First-principles data

According to DFT-PBEsol, cleavage through a sheet of As on Fe sites in the (100) plane of Fe in Im-3m (3.22 As per nm² or 1 per 4 primitive cells of the plane, neutral cell, cut between atomic planes 1.39 Å apart) has a maximum atomic moment m_max at a rigid cleavage opening of 0.25 Å of 2.46 μB, a maximum atomic moment m_max at a rigid cleavage opening of 0.45 Å of 2.56 μB, a maximum atomic moment m_max at a rigid cleavage opening of 0.59 Å of 2.60 μB, a maximum atomic moment m_max at a rigid cleavage opening of 0.65 Å of 2.61 μB, a maximum atomic moment m_max at a rigid cleavage opening of 0.9 Å of 2.65 μB and a maximum atomic moment m_max at a rigid cleavage opening of 1.4 Å of 2.79 μB.

At the PBEsol on rescaled r2SCAN geometries level, a free-standing 0.83 nm diameter [100] nanowire of Nb3Al in Pm-3n (16 atoms per repeat, as Al4Nb12) shows a highest atom-resolved magnetic moment of 0.26 μB, a lowest site magnetic moment (largest moment taken as positive) of -0.20 μB and a net magnetic moment per 16-atom cell (sum of atomic moments) of 0.18 μB.

At the DFT-PBEsol level, a free-standing 0.99 nm diameter [110] nanowire of Co in Fm-3m (18 atoms per repeat) (remark: a lower magnetic state may have been missed) shows a highest atom-resolved magnetic moment of 1.80 μB, a lowest site magnetic moment (largest moment taken as positive) of 1.62 μB and a net magnetic moment per 18-atom cell (sum of atomic moments) of 30.62 μB.

According to DFT (r2SCAN), (100) cleavage of KTaO₃ in Pm3̄m, cubic (cubic perovskite structure, cut between atomic planes 2.00 Å apart, with K and O outermost on one side and Ta and O on the other) has a maximum atomic moment m_max at a rigid cleavage opening of 1.9 Å of 0.14 μB, a maximum atomic moment m_max at a rigid cleavage opening of 2.6 Å of 0.20 μB and a maximum atomic moment m_max at a rigid cleavage opening of 3.6 Å of 0.22 μB.

According to DFT (r2SCAN), a freestanding 4.1 nm thick membrane with (001) surface orientation, made of TaAs in I4₁md, tetragonal (28 atomic layers, unlike faces with the top one Ta-terminated) (remark: the relaxation wasn't fully converged; magnetic here, unlike the bulk, perhaps spuriously; its moments are unsure) has a highest atom-resolved magnetic moment of 0.80 μB, a lowest site magnetic moment (largest moment taken as positive) of -0.03 μB and a net magnetic moment per 28-atom cell (sum of atomic moments) of 0.83 μB.

At the DFT (r2SCAN) level, cleavage through a sheet of Fe on Co sites in the (111) plane of CoSi2 in Fm-3m (fluorite-type structure, 2.05 Fe per nm² or 1 per 4 primitive cells of the plane, neutral cell, cut between atomic planes 1.53 Å apart, with Si outermost on both sides) shows a maximum atomic moment m_max at a rigid cleavage opening of 0.25 Å of 0.70 μB, a maximum atomic moment m_max at a rigid cleavage opening of 0.45 Å of 0.86 μB, a maximum atomic moment m_max at a rigid cleavage opening of 0.65 Å of 0.88 μB, a maximum atomic moment m_max at a rigid cleavage opening of 0.9 Å of 0.79 μB, a maximum atomic moment m_max at a rigid cleavage opening of 1.4 Å of 0.71 μB and a maximum atomic moment m_max at a rigid cleavage opening of 2.2 Å of 1.31 μB.

According to DFT-PBEsol, an isolated [111] nanowire with a diameter of 1.47 nm, made of CoAl in Pm3̄m, cubic (74 atoms per repeat, as Al37Co37) (remark: functionals differ widely on its moments) has a highest atom-resolved magnetic moment of 0.47 μB, a lowest site magnetic moment (largest moment taken as positive) of -0.03 μB and a net magnetic moment per 74-atom cell (sum of atomic moments) of 7.77 μB.

At the RPBE on rescaled r2SCAN geometries level, an isolated [110] nanowire with a diameter of 0.6 nm, made of TaC in Fm3̄m, cubic (8 atoms per repeat, as Ta4C4) shows a highest atom-resolved magnetic moment of 0.31 μB, a lowest site magnetic moment (largest moment taken as positive) of -0.31 μB and a net magnetic moment per 8-atom cell (sum of atomic moments) of 0.00 μB.